Calculated properties

BiO4V (P-4m2) by r2SCAN (remark: doubtful: it includes the strain energy of another functional's geometry) -> formation energy per atom -1.57 eV per atom